Crystal; Symmetry; Method; Result
cesium bismuth selenide CsBi₃Se₅; Pnma; r²SCAN+rVV10; "average QTAIM charge of Cs 0.81 e; average QTAIM charge of Bi 1.14 e; average QTAIM charge of Se -0.84 e"
thallium manganese iodide Tl₄MnI₇; P2₁/m; r²SCAN+U+rVV10; "average QTAIM charge of Tl 0.61 e; average QTAIM charge of Mn 1.17 e; average QTAIM charge of I -0.52 e"
intermetallic La₂PtAu; Pmc2₁; r2SCAN; "average QTAIM charge of La 1.48 e; average QTAIM charge of Pt -1.60 e; average QTAIM charge of Au -1.37 e"
calcium magnesium bismuth nitride CaMg₂BiN; P4/mmm; r2SCAN; "average QTAIM charge of Ca 1.36 e; average QTAIM charge of Mg 1.63 e; average QTAIM charge of Bi -2.22 e; average QTAIM charge of N -2.40 e"
tantalum niobium phosphide TaNbP; Pnma; r2SCAN; "average QTAIM charge of Ta 0.73 e; average QTAIM charge of Nb 0.91 e; average QTAIM charge of P -1.63 e"
intermetallic Ti₄VRu₃; Pmmm; r2SCAN; "average QTAIM charge of Ti 1.30 e; average QTAIM charge of V -0.10 e; average QTAIM charge of Ru -1.70 e"
intermetallic VCr₄Ir₅; P4/mmm; r2SCAN; "average QTAIM charge of V 1.19 e; average QTAIM charge of Cr 0.95 e; average QTAIM charge of Ir -1.00 e"
yttrium zinc sulfide Y₅ZnS₄; I4/m; r2SCAN; "average QTAIM charge of Y 1.72 e; average QTAIM charge of Zn -1.99 e; average QTAIM charge of S -1.65 e"
Y3ZrFe8; R3m; r2SCAN; "average QTAIM charge of Y 1.41 e; average QTAIM charge of Zr 1.22 e; average QTAIM charge of Fe -0.68 e"
TiNi7; Fm-3m; r2SCAN; "average QTAIM charge of Ti 1.40 e; average QTAIM charge of Ni -0.20 e"
intermetallic YRh₂Ga; P4/mmm; r2SCAN; "average QTAIM charge of Y 1.62 e; average QTAIM charge of Rh -0.89 e; average QTAIM charge of Ga 0.16 e"
intermetallic MgNi₂Al₉; I4₁/amd; r2SCAN; "average QTAIM charge of Mg 1.51 e; average QTAIM charge of Ni -3.13 e; average QTAIM charge of Al 0.53 e"
intermetallic Ta₂RuRh; I4/mmm; r2SCAN; "average QTAIM charge of Ta 1.15 e; average QTAIM charge of Ru -1.13 e; average QTAIM charge of Rh -1.18 e"
intermetallic Fe₂Pt₂Cu₃; C2/m; r2SCAN; "average QTAIM charge of Fe 0.65 e; average QTAIM charge of Pt -0.88 e; average QTAIM charge of Cu 0.15 e"
Sc2Mo4In3C3; C2/c; r2SCAN; "average QTAIM charge of Sc 1.58 e; average QTAIM charge of Mo 0.80 e; average QTAIM charge of In -0.49 e; average QTAIM charge of C -1.64 e"
scandium cobalt silicide Sc₃Co₂Si₂; Pbcm; r2SCAN; "average QTAIM charge of Sc 1.51 e; average QTAIM charge of Co -1.22 e; average QTAIM charge of Si -1.04 e"
Ga3PTe3; Cm; r²SCAN+rVV10; "average QTAIM charge of Ga 0.74 e; average QTAIM charge of P -0.86 e; average QTAIM charge of Te -0.46 e"
intermetallic IrPdPt; P3m1; r2SCAN; "average QTAIM charge of Ir 0.03 e; average QTAIM charge of Pd 0.06 e; average QTAIM charge of Pt -0.10 e"
intermetallic Ca₄CuAu; C2/c; r2SCAN; "average QTAIM charge of Ca 1.20 e; average QTAIM charge of Cu -2.16 e; average QTAIM charge of Au -2.63 e"
intermetallic Sc₂MgIr; P4/mmm; r2SCAN; "average QTAIM charge of Sc 1.42 e; average QTAIM charge of Ir -2.64 e"
Ti₅Si₂C₃ MAX phase; -; r2SCAN; "average QTAIM charge of Ti 1.59 e; average QTAIM charge of Si -1.06 e; average QTAIM charge of C -1.94 e"
intermetallic Mg₄Au₂In₅; P2/m; r2SCAN; "average QTAIM charge of Mg 1.56 e; average QTAIM charge of Au -1.74 e; average QTAIM charge of In -0.55 e"
La6RhIr2; C2/c; r2SCAN; "average QTAIM charge of La 0.99 e; average QTAIM charge of Rh -1.81 e; average QTAIM charge of Ir -2.07 e"
lanthanum cadmium phosphide LaCd₃P₃; P6₃/mmc; r2SCAN; "average QTAIM charge of La 1.71 e; average QTAIM charge of Cd 0.61 e; average QTAIM charge of P -1.18 e"
erbium americium sulfide Er₃AmS₆; P2₁/m; r2SCAN; "average QTAIM charge of Er 1.98 e; average QTAIM charge of Am 1.78 e; average QTAIM charge of S -1.29 e"
UBe13; Fm-3c; r2SCAN; "average QTAIM charge of U 1.28 e; average QTAIM charge of Be -0.10 e"
Ni2IrSi; P4/mmm; r2SCAN; "average QTAIM charge of Ni 0.09 e; average QTAIM charge of Ir -1.05 e; average QTAIM charge of Si 0.88 e"
lanthanum cobalt silicide La₂Co₅Si₄; Fmmm; r2SCAN; "average QTAIM charge of La 1.49 e; average QTAIM charge of Co -0.62 e; average QTAIM charge of Si 0.03 e"
barium iron sulfide Ba₆Fe₂₅S₂₇; P4̄m2; r2SCAN; "average QTAIM charge of Ba 1.50 e; average QTAIM charge of Fe 0.86 e; average QTAIM charge of S -1.13 e"
Dy2SiO4Se; Pbcm; r2SCAN; "average QTAIM charge of Dy 2.17 e; average QTAIM charge of Si 3.30 e; average QTAIM charge of O -1.59 e; average QTAIM charge of Se -1.27 e"
C₁₄H₈S₂; P2₁/c; r²SCAN+rVV10; "average QTAIM charge of C -0.07 e; average QTAIM charge of H 0.06 e; average QTAIM charge of S 0.27 e"
intermetallic Hf₆AuIn; Pm3̄; r2SCAN; "average QTAIM charge of Hf 0.64 e; average QTAIM charge of Au -2.33 e; average QTAIM charge of In -1.50 e"